1. Hf₆SeS₅ [P6̄2m]: PET-MAD-S 1.6 (machine-learned potential) volume 17 Å³/atom
2. Sr3ZnAl3Si2 [P-62m]: DFT (r2SCAN) lattice constant a 7.219 Å, lattice constant c 4.630 Å, density 3.699 g/cm³, mean distance to the nearest neighbour 2.887 Å